DFT results

According to PET-OMat-S (machine-learned potential), BrCdPSr in R3m has a heat of formation of -1.12 eV atom⁻¹.